At the r2SCAN+rVV10 level, an O atom (in C2H4O2; bonded to H and C) of reacted acetic acid (inserted into a surface Si-Si bond) on Si(100)-(2×1), with one OH and one H on each dimer, and every OH on the same side of the row (coverage 0.85 per nm²) (remark: other products may be lower) shows a bond distance R(O–H) of 0.97 Å, a bond distance R(O–C) of 1.41 Å and a height along the surface normal, measured from the adsorbate-free slab's topmost heavy atom of 0.2 Å.